Calculated properties

SrCu2O4 (I41/a) was studied in PET-OMat-S (machine-learned potential), where its single-crystal elastic constant C44 equals 47.74 GPa, its Hill-averaged Poisson ratio equals 0.316, its longitudinal sound speed in the polycrystalline material equals 5.679 km/s, its isotropic aggregate V_S equals 2.948 km/s and its Debye temperature from elastic constants equals 424.4 K.